First-principles data

Crystal	System	Method	Remark	Result
hydroxylated monoclinic HfO2(-111) surface (2.3 terminal OH/nm², 2.3 bridging OH/nm²)	B atom (bonded to 3 H, and to O of the surface) of intact adsorbed BH3, coverage 0.76 per nm²	r²SCAN ΔSCF on r²SCAN+rVV10 geometries	its lab check passed, but had no case like this	binding energy Eb of the boron 1s level with respect to the vacuum level of the surface without adsorbates (calibrated to one measured line) 194.63 eV
SiO2 over Si3N4	added B atom (bonded to 3 N at 1.46 to 1.50 Å; 6.6 Å into the amorphous Si3N4 from the interface) at a Si dangling bond (backed by three N) with B in place of the Si (charge -2; 6.6 Å into the amorphous Si3N4 from the interface) in a stack	HSE06 ΔSCF	atoms' shifts narrowly missed their lab check; one small model of the interface; its carriers may lie in a trap of the stack's own	B 1s core-level binding energy referenced to the a-Si3N4 VBM (calibrated against one experimental line) 188.70 eV
hydroxylated α-Al2O3(0001), with 15.3 bridging OH per nm²	B atom (in BCl; bonded to Cl, and to 3 O of the surface) of the adsorbed product of the step O-H* + O-BCl2* → (O)2BCl* + HCl (earlier: BCl3 binds at O-H and loses Cl as HCl), coverage 0.73 per nm²	HSE06 ΔSCF on r²SCAN+rVV10 geometries	its lab check passed, but had no case like this; the product may have lower forms	binding energy Eb of the boron 1s level with respect to the vacuum level of the surface without adsorbates (calibrated to one measured line) 196.56 eV
amorphous SiO2 with 2.1 OSiMe3 and 2.1 OH per nm²	B atom (in BCl2; bonded to 2 Cl, and to C of the surface) of reacted BCl3 (split into CH3BCl2 (with CH3 from the slab, with no bond to the surface) and Cl (on Si)), coverage 0.69 per nm²	HSE06 ΔSCF on r²SCAN+rVV10 geometries	its lab check passed, but had no case like this; one small patch, and a learned potential made the glass; the surface is metastable, as it has a lower form; other products may be lower	binding energy Eb of the boron 1s level with respect to the vacuum level of the surface without adsorbates (calibrated to one measured line) 197.47 eV